pristine molybdenum (110) substrate, surface Mo atom (bonded to 10 Mo, and to C of the adsorbate; level with the adsorbate-free surface's top heavy atom; one of 4 alike) beside the adsorbed product of the step AlMe2* → AlMe* + Me* (earlier: AlMe3 monomer dissociates at its bond to Me), surface concentration Γ = 0.89 nm⁻²
functional: PBEsol ΔSCF on r²SCAN+rVV10 geometries
remark: its lab check passed, but had no case like this; the product may have lower forms
core-level Mo 3d5/2 binding energy (from the Fermi level, calibrated to one measured line): 227.75 eV
core-level Mo 3d5/2 binding-energy shift (relative to the substrate's own line): -0.15 eV